DFT results

Crystal, Case, Functional, Remark, Result
AlH(CH3) adsorbed on the Al-terminated RuAl(100) surface precovered with 14.9 Al atoms/nm², 1.07 nm² surface supercell, r²SCAN+rVV10//rev-vdW-DF2, the same calculation in rev-vdW-DF2 missed its lab check on clean surfaces; the layer is metastable, energy of formation from Al(s) and CH4(g) 0.05 eV; weakening of adsorption relative to the clean surface (positive if weaker) -0.17 eV
Ir(100) slab with adsorbed atomic Si, -, r²SCAN+rVV10//rev-vdW-DF2, the same calculation in rev-vdW-DF2 missed its lab check, E_form using SiH4 gas and H2 gas as references -2.67 eV